First-principles data

perovskite YRuO$_3$ was studied in PBEsol, where its longitudinal wave speed c$_L$ in a polycrystal equals 6.496 km s⁻¹, its aggregate shear-wave velocity V$_S$ equals 3.098 km s⁻¹ and its elastic Debye temperature θ$_D$ equals 464.2 K.
Within HSE06, Se substituting for P in Ca2Cu4Si3P (P4mm) (1 in 4) is found to have a substitution energy E$_{sub}$ of -0.06 eV.
Mo substituting for Ta in Bi3TaO7 (C2221) (1 in 4) was studied in HSE06 (remark: doubtful: differences from other cells or methods may come from unequal k-meshes, smearings or other settings), where its largest local magnetic moment (spin contribution) equals 0.548 Bohr magnetons.
The point defect Nb$_{\mathrm{Zr}}$ in Ga1 In2 Zr1 (#123) (1 in 8) was studied in OFR2, where its D(E) averaged from about 0.4 eV below to about 0.4 eV above E$_F$ equals 0.431 states/eV per atom.